DFT results

compound & method & remark & result \\
\hline
FeP$_{2}$(101) [Pnnm]/K$_{2}$HgO$_{2}$(001) [I4/mmm] & r2SCAN+rVV10 & - & work of separation 0.38 J/m²; shortest distance across 3.35 Å; interface dipole 1.97 eV \\
Ti(0001) on MgO(110) (rock salt structure) & r2SCAN+rVV10 & - & spacing 2.21 Å \\
junction between BaHf$_{x}$Ti$_{1-x}$O$_{3}$ (x = 0.5) and PbHfO$_{3}$, coherently strained to (001)-oriented BaHf$_{0.5}$Ti$_{0.5}$O$_{3}$ & a dielectric-dependent hybrid + spin-orbit coupling & this method failed a lab check: barrier for electrons & electron barrier from the first layer into the second 0.140 eV \\
BN(100) [F$\bar{4}$3m]/GeTe(11$\bar{2}$0) [R3m] & r2SCAN+rVV10 & - & work of separation 0.87 J/m²; shortest distance across 1.96 Å; interface dipole -0.22 eV \\
Sm$_{0.6}$Ta$_{0.4}$O$_{1.9}$ deposited on InP & dielectric-dependent PBE0 & a learned potential made the glass; this method failed its lab check; 4f levels left out & computed insulator gap 5.830 eV \\
K$_{3}$OI(100) [Pm$\bar{3}$m]/ZnGa$_{2}$S$_{4}$(100) [I$\bar{4}$] heterojunction & r2SCAN+rVV10 with HSE06 band edges & - & valence offset (film less substrate) 1.83 eV; conduction offset (film less substrate) 0.61 eV \\
ScGe$_{2}$(010) [Cmcm]/VS$_{4}$(11$\bar{1}$) [C2/c] & r2SCAN+rVV10 & this method failed a lab check: work of separation & work of separation 1.60 J/m² \\
V$_{3}$Pd on diamond(001) & r2SCAN with HSE06 band edges & this method failed its lab check & electron barrier 3.74 eV; hole barrier 1.56 eV \\
RhGe on InAlAs$_{2}$(001) & DFT (r2SCAN) & - & interface energy 0.95 J/m² \\
Ru3Zr on amorphous HfO2 & r2SCAN with HSE06 band edges & a learned potential made the glass; doubtful & hole barrier 3.895 eV \\
CaO(100) [Fm$\bar{3}$m]/MgTa$_{2}$O$_{6}$(100) [P4$_{2}$/mnm] heterojunction & r2SCAN+rVV10 with HSE06 band edges & - & valence offset (film less substrate) 3.61 eV; conduction offset (film less substrate) 4.48 eV \\
AlAs0.6875Sb0.3125/AlAs on AlAs0.6875Sb0.3125(001) & HSE06 + spin-orbit coupling & - & electron barrier from the first layer into the second -0.192 eV; hole barrier from the first layer into the second 0.334 eV; computed first layer's gap 1.599 eV; computed second layer's gap 1.741 eV \\